We ran r2SCAN meta-GGA on a cobalt-on-aluminum substitution (Co_Al) in aluminum-oxygen glass (40 at.% Al and 60 at.% O) (EF = E_VBM, μ_Co = E(fcc Co), μ_Al = E(fcc Al), energies per atom, average over sites) (remark: the same calculation in HSE06 failed its lab check; a learned potential made the glass) and found that its E_form for charge state +1 is 5.54 eV, its E_form for charge state 0 is 5.59 eV, its E_form for charge state -1 is 7.23 eV and its E_form for charge state -2 is 11.67 eV. When a zirconium-on-silicon substitution (Zr_Si) in hafnium-silicon-oxygen glass (16.7 at.% Hf, 16.7 at.% Si and 66.7 at.% O) (site-averaged, EF at the VBM, referenced to ω-Zr and elemental Si) is calculated with r2SCAN meta-GGA (remark: the same calculation in HSE06 failed its lab check; a learned potential made the glass), the E_form for charge state +1 is -0.72 eV, the E_form for charge state 0 is -0.69 eV and the E_form for charge state -1 is 3.83 eV. We ran r2SCAN meta-GGA on a molybdenum-on-hafnium substitution (Mo_Hf) in hafnium-silicon-nitrogen-oxygen glass (18.2 at.% Hf, 18.2 at.% Si, 18.2 at.% N and 45.5 at.% O) (averaged over sites, EF = E_VBM, chemical potentials from bcc Mo and hcp Hf) (remark: the same calculation in HSE06 failed its lab check in oxides; a learned potential made the glass) and found that its E_form for charge state +2 is 3.63 eV, its E_form for charge state +1 is 4.27 eV, its E_form for charge state 0 is 5.60 eV and its E_form for charge state -1 is 7.84 eV. When a tungsten-on-germanium substitution (W_Ge) in germanium-oxygen glass (33.3 at.% Ge and 66.7 at.% O) (averaged over sites, EF = E_VBM, chemical potentials from bcc W and elemental Ge) is calculated with r2SCAN meta-GGA (remark: the same calculation in HSE06 failed its lab check; a learned potential made the glass), the E_form for charge state +2 is -4.48 eV, the E_form for charge state +1 is -2.43 eV, the E_form for charge state 0 is -0.19 eV and the E_form for charge state -1 is 3.94 eV. When interstitial Ag in amorphous Al2SiO5 (mean over sites, Fermi level at the valence band's top, against fcc Ag) is calculated with r2SCAN meta-GGA (remark: the same calculation in HSE06 failed its lab check; a learned potential made the glass), the E_form for charge state +2 is -0.55 eV, the E_form for charge state +1 is -0.98 eV, the E_form for charge state 0 is 2.64 eV and the E_form for charge state -1 is 5.96 eV. When a manganese-on-silicon substitution (Mn_Si) in Si3N4 glass (site-averaged, EF at the VBM, referenced to δ-Mn and elemental Si) is calculated with r2SCAN meta-GGA (remark: the same calculation in HSE06 failed its lab check in oxides; a learned potential made the glass), the E_form for charge state +1 is 3.21 eV, the E_form for charge state 0 is 3.20 eV, the E_form for charge state -1 is 4.09 eV and the E_form for charge state -2 is 6.18 eV. We ran r2SCAN meta-GGA on interstitial Li in amorphous SnO2 (mean over sites, Fermi level at the valence band's top, against bcc Li) (remark: the same calculation in HSE06 failed its lab check; a learned potential made the glass) and found that its E_form for charge state +1 is -4.39 eV. We ran r2SCAN meta-GGA on hydrogen at an interstitial site (H_i) in zirconium-silicon-oxygen glass (16.7 at.% Zr, 16.7 at.% Si and 66.7 at.% O) (avg. over sites, EF = 0 at the VBM, H2 molecule reference) (remark: the same calculation in HSE06 failed its lab check; a learned potential made the glass) and found that its E_form for charge state +1 is -2.72 eV, its E_form for charge state 0 is 1.12 eV and its E_form for charge state -1 is 4.00 eV.